First-principles data

crystal  system  theory  remark  lowest principal static k-value  principal static dielectric constant ε_2 (ε_1 ≤ ε_2 ≤ ε_3)  max. principal static k-value
rutile TiO2 with 2 Gd_Ti and 1 V_O per 16-f.u. cell  lowest-energy configuration found, relaxed to zero stress, space group P1, ideal rutile axes with a ≤ b, single domain at 0 K and constant strain  DFT (LDA)  the same calculation in r2SCAN+rVV10 missed its lab check; the rutile cell is partly reconstructed; the rutile cell can't hold a distortion that may lower it; the cell is polar, so this may be a frozen ferroelectric's response; undoped rutile TiO2 comes out much too soft  35.4  65.5  162
perovskite-type BaTiO3  (001) film at -1% biaxial strain, space group Cm, pseudocubic axes a ≤ b, single domain at 0 K and fixed strain  r2SCAN+rVV10 with PBEsol's Born charges and ε∞  this method missed its lab check; functionals give different space groups; the cell is polar, so this may be a frozen ferroelectric's response  25.0  90.6  134